Calculated properties

Q: What does r2SCAN+U give for Ba1 Cr2 F12 [R-3]?
A: The computed energy gap is 0.79 eV.